Q: What does r2SCAN give for the F-H complex (off-center substitutional F at the Mo site, interstitial H) in Mo [Im-3m, #229] (108-site cell, pair separation 2.33 Å, 2 common host neighbours, F with 5 and H with 4 Mo neighbours)?
A: The shortest hydrogen-molybdenum distance is 1.85 Å.